Calculated properties

VW2N3 (space group Amm2), Sn substituting for W (site 1 of 2), 25% Sn by DFT (r2SCAN) (remark: doubtful: the average over energy may be far from the value at the Fermi level itself, and can even change the other way) -> D(E) averaged from about 0.4 eV below to about 0.4 eV above EF 0.403 states/eV per atom
NbSi2 (space group P3112), Ta substituting for Nb, 1 in 9 by DFT (PBEsol) -> D(E) averaged from about 0.4 eV below to about 0.4 eV above EF 0.323 states/eV per atom
In5Ga2Sb7 (space group R3m) by PBE+D3(BJ) (remark: doubtful) -> D(E) averaged from about 0.4 eV below to about 0.4 eV above EF 0.052 states/eV per atom
Al3NPSb (space group Cm), neutral P vacancy, 36-atom cell by DFT (r2SCAN) -> D(E) averaged from about 0.4 eV below to about 0.4 eV above EF 0.148 states/eV per atom
Nb4S5Se3 (space group P3m1) by DFT (LDA) (remark: doubtful: the average over energy may be far from the value at the Fermi level itself, and can even change the other way) -> D(E) averaged from about 0.4 eV below to about 0.4 eV above EF 0.703 states/eV per atom
Mo₂TaTiSi₈ (space group C222, no. 21), Ga_Si (next to 3 Mo, 5 Si, 1 Ta and 1 Ti), 12.5% Ga doping by optB88-vdW -> D(E) averaged from about 0.4 eV below to about 0.4 eV above EF 0.372 states/eV per atom
Pd by DFT (PBE) (remark: doubtful) -> D(E) averaged from about 0.4 eV below to about 0.4 eV above EF 1.572 states/eV per atom
antiperovskite Sc3AlC (space group Pm-3m), Ga substituting for Al, 25% Ga by revTPSS -> D(E) averaged from about 0.4 eV below to about 0.4 eV above EF 0.322 states/eV per atom
L12 Al₃Y by DFT (PBEsol) -> D(E) averaged from about 0.4 eV below to about 0.4 eV above EF 0.312 states/eV per atom
GeSn7 (space group P-43m), neutral Sn vacancy (next to 4 Sn), 32-atom cell by RPBE -> D(E) averaged from about 0.4 eV below to about 0.4 eV above EF 0.324 states/eV per atom
CoFeLa₂Si₂ (space group P-4m2, no. 115), neutral Si_Fe, periodic cell with 24 atoms by DFT (PBE) -> D(E) averaged from about 0.4 eV below to about 0.4 eV above EF 0.677 states/eV per atom, DOS spin polarization near EF 4.26 %, cell spin magnetic moment 0.468 μ_B, largest local magnetic moment (spin contribution) 0.068 μ_B
A15 Nb₃Ge by r2SCAN+rVV10 (remark: doubtful) -> D(E) averaged from about 0.4 eV below to about 0.4 eV above EF 0.964 states/eV per atom